Mg3In2F8 (C2/m)
functional: r2SCAN+rVV10 shifted to the HSE06 gap
lowest photon energy with direct absorption coefficient α_dir ≥ 1 μm⁻¹: 4.13 eV
calculated energy difference ΔE (absorption onset minus band gap): 0.72 eV
lowest photon energy with direct absorption coefficient α_dir ≥ 10 μm⁻¹: 4.15 eV
direct optical absorption coefficient α at λ = 589 nm: 0.00 per μm
ideal PCE at 0.5 μm absorber thickness (direct transitions only): 0.0 %

Hf4ZrGa (C2/m)
functional: r2SCAN meta-GGA
absolute value of eQV_zz/h at the gallium nucleus: 9.12 MHz
highest-frequency Ga NQR line: 5.20 MHz

BaLaZn2Ge2 (P-3m1)
functional: r2SCAN meta-GGA
electric field gradient (EFG) Vzz at germanium nuclei: -3.30 ×10²¹ V/m²
quadrupole asymmetry parameter for germanium: 0.00
absolute value of eQV_zz/h at the germanium nucleus: 15.7 MHz
highest-frequency Ge NQR line: 2.61 MHz

EuHgSn (P63mc)
functional: r2SCAN meta-GGA
D(EF): 0.14 per eV per atom